Calculated properties

Compound & Symmetry & measured & Theory & Computed band gap [eV] \\
\hline
vaterite LuBO3 & C2/c & - & r²SCAN0 & 8.5 \\
CdMgO2 & Pna21 & - & r²SCAN & 1.9 \\
cubic Ti3Zn2O8 & - & - & HSE & 4.5 \\
ZnBe8Cu2Pt & P-4m2 & - & r²SCAN & 0.0 \\
L12-ordered IrMn3 & - & band gap 0 eV (L12 (AuCu3 type), metallic, no gap) & r²SCAN & 0.0 \\
NaNbTeO6 & R3 & - & HSE & 3.7 \\
LaYB2O6 & Pmc21 & - & HSE & 6.2 \\
L21 SnHfRu2 & - & - & r²SCANh & 0.3 \\